First-principles data

Compound; Symmetry; Case; Method; Remark; Result; measured
ThMn2Si2; I4/mmm; parallel (FM) spin order; HSE06; -; "mean density of states in a window of roughly ±0.4 eV centred on EF 0.399 states/eV per atom; spin polarization around the Fermi energy -46.23 %; highest spin magnetic moment among all atomic sites 3.420 μB"; ThMn2Si2 (tetragonal, I4/mmm): ordered moment 1.75 μB (for Mn)
Sr3Ca3Zn2; Pmma; -; WC; -; mean density of states in a window of roughly ±0.4 eV centred on EF 0.882 states/eV per atom; -
C2H10N2Te5; P21212; -; vdW-DF2; -; mean density of states in a window of roughly ±0.4 eV centred on EF 0.151 states/eV per atom; -
ScCoSiC; Pmc2_1; -; r2SCAN+rVV10; -; mean density of states in a window of roughly ±0.4 eV centred on EF 0.532 states/eV per atom; -
Ga7N5P2; I-4m2; uniaxially strained by +2% along [001], zero transverse strain; r²SCAN; -; "mean density of states in a window of roughly ±0.4 eV centred on EF 0.065 states/eV per atom; strain energy 3.327 meV/atom; uniaxial stress σ (positive in tension) 4.079 GPa"; -
Zr4MoN3; P6_3/mmc; -; LDA; -; mean density of states in a window of roughly ±0.4 eV centred on EF 0.616 states/eV per atom; -
NbCo5; Cmmm; collinear AFM, moments changing sign from one (100) plane to the next; PBEsol+SOC; -; "mean density of states in a window of roughly ±0.4 eV centred on EF 1.611 states/eV per atom; highest spin magnetic moment among all atomic sites 0.006 μB; ΔE vs. the FM-initialized calculation 39.15 meV per Co atom"; -
TaNb2MoW12; Fmmm; -; PBEsol; -; mean density of states in a window of roughly ±0.4 eV centred on EF 0.433 states/eV per atom; -
HfSnSe2Te2; Pm; -1% biaxial strain parallel to (001); rev-vdW-DF2; -; "mean density of states in a window of roughly ±0.4 eV centred on EF 0.345 states/eV per atom; strain energy 1.738 meV/atom; average in-plane stress (σxx + σyy)/2 (tensile > 0) -0.944 GPa"; -
Cu2CdGeS2Te2; Ama2; -; vdW-DF2; -; mean density of states in a window of roughly ±0.4 eV centred on EF 0.157 states/eV per atom; -
Ti2PtSiGe; Immm; -; r2SCAN+SOC; doubtful: the average over energy may be far from the value at the Fermi level itself, and can even change the other way; mean density of states in a window of roughly ±0.4 eV centred on EF 0.601 states/eV per atom; -
Nb3WPt8; Immm; -; HSE12s; -; mean density of states in a window of roughly ±0.4 eV centred on EF 0.341 states/eV per atom; -
RhIn3; P42/mnm; -; PBEsol; -; mean density of states in a window of roughly ±0.4 eV centred on EF 0.311 states/eV per atom; -
C14 Nb2Co3Si; -; -; r²SCAN; doubtful: two programs disagree under PBEsol; mean density of states in a window of roughly ±0.4 eV centred on EF 1.048 states/eV per atom; -
AuCu5Sn6; C2/m; -; PBEsol; -; mean density of states in a window of roughly ±0.4 eV centred on EF 0.357 states/eV per atom; -
ScIn2S4; Imma; +4.5% [100]/[001] shear strain; LDA; -; mean density of states in a window of roughly ±0.4 eV centred on EF 0.401 states/eV per atom; -
Ba6Re2N6O; R-3; -; PBEsol+SOC; doubtful; "mean density of states in a window of roughly ±0.4 eV centred on EF 0.543 states/eV per atom; highest spin magnetic moment among all atomic sites 0.004 μB"; -
Cu5Co7; P3m1; -; PBEsol; -; "mean density of states in a window of roughly ±0.4 eV centred on EF 0.833 states/eV per atom; spin polarization around the Fermi energy -56.51 %; highest spin magnetic moment among all atomic sites 1.702 μB"; -
HfZr2MoTe8; C2/m; -; r2SCAN+rVV10; -; mean density of states in a window of roughly ±0.4 eV centred on EF 0.493 states/eV per atom; -
indium(I) selenide (In2Se); Pnnm; -; BEEF-vdW; -; mean density of states in a window of roughly ±0.4 eV centred on EF 0.302 states/eV per atom; -
Ti2TaMoC3; P-1; P-1 ordered phase, 80% dissimilar pairs; BEEF-vdW; -; mean density of states in a window of roughly ±0.4 eV centred on EF 0.444 states/eV per atom; -
PtAuAg10; Cm; uniaxially strained by +1.6% along [010], zero transverse strain; r²SCAN; -; "mean density of states in a window of roughly ±0.4 eV centred on EF 0.278 states/eV per atom; strain energy 2.404 meV/atom; uniaxial stress σ (positive in tension) 2.782 GPa"; -
Nb4Se3S5; Cm; Cm ordered phase, 50% dissimilar pairs; HSE06+D3(BJ); -; mean density of states in a window of roughly ±0.4 eV centred on EF 0.440 states/eV per atom; -
HfZrAg; I4mm; -; SG4; -; mean density of states in a window of roughly ±0.4 eV centred on EF 0.638 states/eV per atom; -